Formula; System; Method; Remark; Result
tetragonal PbTiO₃; Arᵢ center, chemical potentials referenced to the elemental phases; r²SCAN with HSE06 band edges; "a lower state may be missing; the guest may have taken a host atom's site; not checked against measurements"; "midgap formation energy 5.22 eV; thermodynamically stable charge state at E_F = E_VBM + E_g/2 0.00 e"
zinc-blende GaAs; V_As–Be_Ga complex, charge -1, spin 1/2, about Cs symmetry, nucleus: Ga with 3 As at 2.49 Å, with the most spin; HSE06; "this charge is never the stable one; the isotropic part lacks core polarization"; "gallium-69 contact hyperfine constant 2198 MHz; ⁶⁹Ga anisotropic hyperfine parameter b (A∥ = a + 2b) 69.5 MHz"